Calculated properties

| Compound | Space group | Case | Method | Remark | Result |
|---|---|---|---|---|---|
| Mg-substituted wurtzite ZnO (66.7% cation-site substitution) | - | (0001) film at -1% biaxial strain, one quasi-random Mg32Zn16O48 cell | DFT (LDA) | not checked against measurements | low-frequency dielectric constant for E ⊥ c, clamped cell 6.30; static dielectric tensor component ε33 at fixed strain 7.25 |
| lithium iridium boride LiIrB | Fddd | r2SCAN structure, axes a < b < c | LAK + Boltzmann transport with a constant mean free path | not checked against measurements | transverse orbital magnetoresistance Δρ/ρ at Bλ = 100 T nm (averaged over three axes) 1.3 %; transverse orbital magnetoresistance Δρ/ρ at Bλ = 1000 T nm (averaged over three axes) 54 %; orbital Δρ/ρ (B ∥ I, three-axis average, Bℓ = 100 T nm) 0.44 %; orbital Δρ/ρ (B ∥ I, three-axis average, Bℓ = 1000 T nm) 8.1 % |